Simulation summary

monoclinic AgZnInSe₃ [Cm] was studied in r2SCAN+rVV10, where its magnetization M equals 0.00 μB/atom. Within HSE06+D3, rhombohedral Bi₂SeS₂ [R-3m] is found to have a magnetization M of 0.00 μB/atom. Within r2SCAN+rVV10, LiRh5In6 [Pmmn] is found to have a magnetization M of 0.00 μB/atom. orthorhombic Mn₂AlO₆ [Pbcn] was studied in r2SCAN, where its magnetization M equals 0.56 μB/atom. trigonal MgZn₂Te₂Se [P3m1] was studied in r2SCAN+rVV10, where its magnetization M equals 0.00 μB/atom. Within r2SCAN, monoclinic Hf₃AlC₂ [C2/m] is found to have a magnetization M of 0.00 μB/atom. MnAl35ON35 [P3m1] was studied in r2SCAN (remark: the magnetic order is undecided), where its magnetization M equals 0.07 μB/atom. tetragonal sodium disilicate [I-4c2] was studied in r2SCAN, where its magnetization M equals 0.00 μB/atom.